{"compound": "trigonal CrF6Mo", "space_group": "P321", "method": "r2SCAN+U", "V/N [Å³/atom]": 13.0}
{"compound": "tetragonal Be4HfNi4", "space_group": "P4_2/nmc", "method": "r²SCAN", "V/N [Å³/atom]": 10.6}
{"compound": "monoclinic Al3O6Rh", "space_group": "C2", "method": "r2SCAN+rVV10", "net spin moment [μB/atom]": 0.00}
{"compound": "tetragonal lithium tetrafluoroborate", "space_group": "I4_1/amd", "method": "r²SCAN", "mass density [g/cm3]": 2.73, "formation energy with respect to competing phases [meV atom⁻¹]": 36, "atomization energy per atom [eV atom⁻¹]": 5.02, "measured": "LiBF4 (orthorhombic): density = 1.967 g/cm³"}
{"compound": "orthorhombic Cs3FeO4", "space_group": "Pnma", "method": "r2SCAN+U", "V/N [Å³/atom]": 22.6}
{"compound": "EuB2O4", "space_group": "C2/c", "system": "U: 5, valence: 2", "method": "r2SCAN+U, with Eu²⁺ and U = 5 eV", "position of the highest occupied 4f level (r2SCAN+U) [eV]": 3.0, "r2SCAN+U energy of the lowest unoccupied 4f state [eV]": 13.6}
{"compound": "L12 HfPt3", "space_group": "Pm-3m", "method": "PBE", "mass density [g/cm3]": 19.29, "formation energy with respect to competing phases [meV atom⁻¹]": -137, "atomization energy per atom [eV atom⁻¹]": 6.83, "N(E_F) [per eV per atom]": 0.05}
{"compound": "B2 LuIr", "space_group": "Pm-3m", "method": "r²SCAN", "modulus of elasticity in shear [GPa]": 51, "Young's modulus [GPa]": 139}
{"compound": "cubic Cr3MgO4", "space_group": "P-43n", "method": "HSE06", "calculated E_gap [eV]": 3.28}
{"compound": "hexagonal DyGaPd2", "space_group": "P6_3/mmc", "method": "PBE", "mass density [g/cm3]": 9.74, "formation energy with respect to competing phases [meV atom⁻¹]": 3, "N(E_F) [per eV per atom]": 0.54}
{"compound": "triclinic Cs4Mo2O9", "space_group": "P1", "method": "r2SCAN+U", "remark": "without LO-TO splitting", "highest phonon wavenumber at q = 0 (without LO–TO splitting) [1/cm]": 949}
{"compound": "tetragonal Han purple", "space_group": "P4/mmm", "method": "r²SCAN", "net spin moment [μB/atom]": 0.00}
{"compound": "monoclinic Na3O4Rb2Tl", "space_group": "P2_1/m", "method": "r²SCAN", "mass density [g/cm3]": 4.76, "formation energy with respect to competing phases [meV atom⁻¹]": 6, "atomization energy per atom [eV atom⁻¹]": 3.12}
{"compound": "orthorhombic Be5C3K2N8", "space_group": "Pmm2", "system": "compare: mixture", "method": "PBEsol", "GGA-PBEsol atomic volume [Å³/atom]": 13.75, "PBEsol formation enthalpy ΔH_f at 0 K [eV atom⁻¹]": -0.730}
{"compound": "tetragonal InNaSe4Tl2", "space_group": "I422", "method": "r²SCAN", "net spin moment [μB/atom]": 0.00}
{"compound": "orthorhombic Cl4Cs3Li", "space_group": "Amm2", "method": "r2SCAN+rVV10", "V/N [Å³/atom]": 33.6}
{"compound": "rock-salt LaSb", "space_group": "Fm-3m", "method": "HSE06 with spin-orbit coupling", "calculated E_gap [eV]": 0.00, "measured": "band gap = 0 eV (NaCl type, a metal, no gap)"}
{"compound": "trigonal CaF6LaNa", "space_group": "P3", "method": "HSE06", "calculated minimum direct band gap [eV]": 9.56, "mass density [g/cm3]": 4.33, "formation energy with respect to competing phases [meV atom⁻¹]": 7}
{"compound": "rhombohedral ClH5Y2", "space_group": "R3m", "method": "r2SCAN+D4", "V/N [Å³/atom]": 12.1}
{"compound": "monoclinic calcium pentafluoroaluminate", "space_group": "P2_1/c", "method": "r²SCAN", "formation energy [eV atom⁻¹]": -4.02}
{"compound": "scheelite-type strontium molybdate", "space_group": "I4_1/a", "method": "the RPA on formation and cohesion (on PBEsol's orbitals)", "RPA energy of formation ΔE_f [eV atom⁻¹]": -2.62, "cohesive energy in the random-phase approximation [eV atom⁻¹]": 5.54, "measured": "formation enthalpy = -371.3 kcal/mol (298 K)"}
{"compound": "FeOCl-type titanium nitride bromide", "method": "HSE06+D3", "calculated minimum direct band gap [eV]": 1.59, "mass density [g/cm3]": 4.49}
{"compound": "triclinic C8H6O4S2", "space_group": "P-1", "method": "r2SCAN+D4", "calculated minimum direct band gap [eV]": 1.81}
{"compound": "MnCrTeI", "space_group": "P-3m1", "method": "r2SCAN+rVV10", "mass density [g/cm3]": 5.56, "formation energy with respect to competing phases [meV atom⁻¹]": 171, "atomization energy per atom [eV atom⁻¹]": 3.16}
{"compound": "FeHfF6", "space_group": "Immm", "method": "r2SCAN+U", "largest site-resolved magnetic moment [μ_B]": 3.51, "net magnetization [T]": 0.00, "energy change from FM to the most stable non-FM ordering [meV per magnetic atom]": -1}
{"compound": "tetragonal Pt2Si2Y", "space_group": "P4/nmm", "method": "PBEsol", "mass density [g/cm3]": 10.53, "N(E_F) [per eV per atom]": 0.48}
{"compound": "aragonite CaCO3", "space_group": "Pnma", "method": "HSE06", "formation energy [eV atom⁻¹]": -2.33, "measured": "formation enthalpy = -1207.1 kJ/mol (aragonite, 298 K)"}
{"compound": "cubic potassium hexaiodotellurate", "space_group": "Fm-3m", "method": "r²SCAN", "formation energy [eV atom⁻¹]": -0.83}
{"compound": "orthorhombic B4MgNi2V3", "space_group": "Pmmm", "method": "PBE", "V/N [Å³/atom]": 10.1}
{"compound": "monoclinic Ge3Hf7O20", "space_group": "C2", "method": "DD-r2SCANH with spin-orbit coupling", "calculated E_gap [eV]": 6.77}
{"compound": "orthorhombic NiSb4TbZr", "space_group": "Pmm2", "method": "r²SCAN", "remark": "4f moments left out", "net spin moment [μB/atom]": 0.00}
{"compound": "rhombohedral Ag12In3Tm5", "space_group": "R-3m", "method": "PBE", "formation energy [eV atom⁻¹]": -0.30}